Compound	Symmetry	Case	Theory	Remark	Result
gas-phase reaction Nb(OEt)5 + H2 → NbH(OEt)4 + EtOH	-	-	CCSD(T)//PBE0-D3(BJ)	not checked against measurements	enthalpy change of the reaction at 298 K 117.8 kJ mol⁻¹
near-interface O vacancy in SiO₂/Si(110)	-	5.5 Å deep in the a-SiO₂ layer measured from interface 2, bonded to 2 Si	hybrid DFT (HSE06)	one site in one model; one charge is only metastable; not converged with the cell's size; this method missed its lab check; includes rebonding	1D configuration coordinate offset ΔQ, charge states +2/0 15.1 amu^½ Å
TiRe	Pm-3m	-	r2SCAN + Boltzmann transport with electron-phonon scattering	this method missed its lab check on Hall coefficients for a constant mean free path	weak-field ordinary Hall coefficient at 295 K 1.63 ×10⁻¹⁰ m³/C; μ_Hall (T = 295 K, e-ph scattering only) 25 cm2/V·s
α-quartz silica	-	defect pair of Sn at the Si position and a H interstitial defect, charge +1, C1 symmetry, local vibrational mode: the 2nd highest of 2, a bend or wag of H across its bond to O	RPBE at r2SCAN's lattice	may lie within the host's longitudinal optical band	harmonic wavenumber 1213 cm^-1
a-InGaO (In:Ga = 1:2)	-	O atom (bonded to 2 In and 2 Ga; 3.28 Å from the defect) at interstitial H (charge -1; as a hydroxyl; nearest metals Ga at 2.4 Å, In at 2.5 Å, In at 2.8 Å, Ga at 2.9 Å and Ga at 3.0 Å)	HSE06 on r2SCAN geometries	such values missed their lab check; a learned potential made the glass; it may ionize in a larger cell; metals trap two of the electrons, and in HSE06 such forms are almost never as stable as charge +1	¹⁷O quadrupolar coupling constant C_Q 1.76 MHz
bare a-InGaZnO₄ slab	-	etch step *Zn + *OH + HF(g) → *Zn-F + H2O(g) (HF turning OH into H2O, with its F going to Zn; once the site has reacted with 1 HF), 1.16 nm² supercell	transition-state theory on rev-vdW-DF2//r2SCAN+rVV10	not checked against measurements; a barrierless path may exist; one patch of a glass that a learned potential made; the products lie above the transition state; the saddle may be that of another motion	common logarithm of the reaction frequency per free site in s⁻¹ at 25 °C, gas supplied at 1 Torr 0.5; common logarithm of the reaction frequency per free site in s⁻¹ at 250 °C, gas supplied at 1 Torr 1.3; common logarithm of the reaction frequency per free site in s⁻¹ at 600 °C, gas supplied at 1 Torr 1.8; log10 of the kinetic constant in s⁻¹ for going from an intermediate over the transition state at 25 °C 6.8; log10 of the kinetic constant in s⁻¹ for going from an intermediate over the transition state at 250 °C 9.2
SiH₃(NiPr₂) adsorbed on TiN(111) terminated by a complete O layer on the sites of the next N layer	-	intact molecule, surface coverage 1.08 nm^-2	vdW-DF2	an idealized termination; at best metastable, as a reacted form is lower in r2SCAN+rVV10; a bond of the surface opens	shortest adsorbate–surface N–Ti distance 2.23 Å
adsorbate-free Ru(0001)	-	F atom (in F3W; bonded to W) of the adsorbed product of the step WF4* → WF3* + F* (earlier: WF6 dissociates at its bond to F, then the fragment gives F to the face), coverage = 0.99/nm2	PBEsol ΔSCF on r2SCAN+rVV10 geometries	not checked against measurements; the product may have lower forms	chemical shift of the fluorine 1s binding energy relative to fluorine bonded to tungsten in WF₆ vapour, corrected by adding the work function of the adsorbate-free surface -4.52 eV
the gas-phase dissociative ionization e⁻ + CdF2 → CdF⁺ + F + 2 e⁻	-	-	B2GP-PLYP-D3(BJ)//ωB97X-D3(BJ)	not checked against measurements	0 K thermochemical threshold energy 13.43 eV
amorphous SiO2 on amorphous InGaZnO4 (model 2)	-	In atom (bonded to 6 O at 2.07 to 2.29 Å; 2.6 Å into the amorphous InGaZnO4 from the interface) in a stack	HSE06 ΔSCF	atoms' shifts narrowly missed their lab check; one small model of the interface	In 3d chemical shift from the average binding energy in the bulk-like region of the amorphous InGaZnO₄ 0.03 eV
amorphous indium gallium zinc oxide with an atomic ratio of In:Ga:Zn = 3:1:2	-	O atom (bonded to 2 In and 1 Ga at 1.83 to 2.11 Å), defect-free, melt-quenched sample 5	HSE06 on r2SCAN geometries	such values missed their lab check; a learned potential made the glass	¹⁷O quadrupolar coupling constant C_Q 4.87 MHz
aqueous cleavage of the Si-Br bond of Si(SiH3)3-Br (a cluster model of silicon after a halogen's etch) by water (helped by F⁻)	-	microsolvated by 3 extra waters, 1 mol/L etchant, direct reaction without forming an adduct, not the most favorable path found	ωB97M-V/C-PCM//B3LYP-D4	this method missed its lab check; rough, as a constrained structure stands in for a saddle	Gibbs free energy barrier at 25 °C (largest rise from the reactants or any preceding minimum) 31.8 kJ mol⁻¹
clean tungsten (110) surface	-	(cyclopentadienyl)tris(dimethylamido)hafnium adsorbed on a full inhibitor layer of benzenethiol (bound by PhSH → C6H5* + S* + ½ H2; 2.0 per nm²), surface cell area 1.48 nm²	rev-vdW-DF2//r2SCAN+rVV10	not checked against measurements	molecular E_ads, negative for exothermic adsorption -0.89 eV
wurtzite Al0.67Sc0.33N with O on 12.5% of the anion sites and compensating vacancies on 4.17% of the cation sites	-	stress-free, one quasi-random Al30Sc16N42O6 cell, uniform polarization reversal through the layered hexagonal structure	DFT (LDA)	the same calculation in r2SCAN+rVV10 missed its lab check; real films switch at far lower fields	intrinsic switching field from the maximum slope of the energy path, forward 9.1 MV/cm; intrinsic coercive field from the maximum slope of the switching path, backward 8.6 MV/cm
Si₃₂C₁₆O₄₈H₃₂ supercell representing OSG (SiCOH) with one CH₂ bridge per three oxygen bridges	-	reaction Si-O + H2O → Si-OH + H-O of one molecule with one Si-O bond, attack at the Si of one SiO4 unit, 1.62 Å bond picked for low final-state energy, leaving O shared by 2 Si with a bridging angle of 162°	PBE0-D3(BJ) on r2SCAN+rVV10 geometries	not checked against measurements; the glass is a bond-switching model	pre-reactive complex energy relative to the separated reactants (free molecule and empty glass) -0.30 eV
one Sr interstitial in FSG (SiOF) with 7% F	-	cell average, taking the minimum-energy configuration from each cell	PBEsol on r2SCAN geometries	not checked against measurements; the glass is a bond-switching model	E(+2/0) - E_VBM 3.69 eV